DFT results

## YSc2N3 (100) [P4/nmm], 4.9 Å thin film
r²SCAN results
remark: doubtful: the gap is so narrow that the bands may be crossed or inverted
calculated minimum vertical band gap: 0.050 eV

## In4Al3AsSb6 [P1], point defect Vac_Sb (q = 0) (site 2 of 6), 28-atom simulation cell, with respect to the elemental phases
BEEF-vdW results
remark: doubtful: it includes the strain energy of another functional's geometry
formation enthalpy: 2.11 eV

## PdNiP [P4/nmm]
MACE-MPA-0 (machine-learned potential) results
mean atomic volume: 12.9 A^3/atom

## ordered Ga0.5In0.5As (110) [Pmc21], 3.6 Å thin film
sX-LDA results
calculated bandgap energy: 2.01 eV
experiment: Ga0.5In0.5As (alloy, F-43m): band gap 0.72 eV (polycrystal, 300 K, direct, n = 5e16 to 2.5e18 cm-3, photoconductivity)

## HfZrAg [I4mm], (110) surface, 9.0 Å film
PET-OMat-S (machine-learned potential) results
surface formation energy: 1.65 J m⁻²

## Ge7Sb [R3m]
DFT-LDA results
mean atomic volume: 19.7 A^3/atom

## CuFeSb, (11-20) film, ≈8 Å thick, Cu → Au substitution at the outermost Cu sites
r²SCAN results
D(E) averaged from about 0.2 eV below to about 0.2 eV above EF: 0.470 states/eV per atom
DOS spin polarization near EF: -14.16 %
largest on-site spin moment: 3.087 Bohr magnetons

## AlB2N3 [P63/mcm]
r2SCAN+rVV10 results
unit-cell edge length a: 4.673 Å
length of lattice vector c: 6.967 Å
mass density: 2.284 g/cm3
mean NN distance: 1.513 Å
mean interlayer distance: 3.484 Å